DFT results

Within DFT (r2SCAN), tetragonal Mn3Ge is found to have a ρ of 7.68 g/cm^3, a decomposition energy ΔE_d (compound minus competing phases) of -3 meV atom⁻¹, an E_coh of 3.55 eV/atom and a density of states at the Fermi level of 0.48 per eV per atom.
monoclinic CaZr5C3 (space group Cm) was studied in DFT (r2SCAN), where its atomic volume equals 18.3 Å^3/atom.
Within DFT (r2SCAN), hexagonal W2RuC (space group P-6m2) is found to have a formation enthalpy of 0.00 eV/atom.
rhombohedral Th2ScCPO2 (space group R3m) was studied in DFT (r2SCAN), where its ρ equals 7.92 g/cm^3, its decomposition energy ΔE_d (compound minus competing phases) equals 183 meV atom⁻¹ and its E_coh equals 6.98 eV/atom.
Within DFT (r2SCAN), trigonal AlTiN (space group P3m1) is found to have a formation enthalpy of -1.38 eV/atom.
Within r²SCAN+U, Rb2BiCu3F11 (space group Cm) is found to have an atomic volume of 16.4 Å^3/atom.
Within DFT (r2SCAN), the hexagonal CrAs (20-21) surface (space group P6_3/mmc) is found to have a work function φ of 4.77 eV.
When AlF3 (R-3c) is measured, the band gap is 11.0 eV (approximate value). Within hybrid DFT (HSE06), AlF3 (space group P42/m) is found to have a theoretical bandgap energy of 9.36 eV.
tetragonal TcTe2O6 (space group I4cm) was studied in hybrid DFT (HSE06), where its theoretical bandgap energy equals 2.23 eV.
monoclinic La2NiMnO6 (space group P2_1/c) was studied in r²SCAN+U, where its B_0 equals 167 GPa.
Within r²SCAN+rVV10, monoclinic LaBiPdS5 (space group P2_1) is found to have a ρ of 5.81 g/cm^3, a decomposition energy ΔE_d (compound minus competing phases) of 49 meV atom⁻¹ and an E_coh of 4.36 eV/atom.
Within DFT (r2SCAN), monoclinic Ba5NiO2 (space group P2_1/m) is found to have a formation enthalpy of -1.37 eV/atom.